Calculated properties

compound; functional; remark; result
Ag(001)/Mn5Si3-type Ti5Si3(10−10) interface; r2SCAN+rVV10; -; "work of separation 2.41 J/m²; work of adhesion (at most twice the metal's surface energy) 2.41 J/m²; contact angle 31 degrees; spacing 1.94 Å"
ZnWO4(010) with a NbGa3(101) overlayer; r2SCAN+rVV10; this method failed a lab check: work of separation; work of separation 1.01 J/m²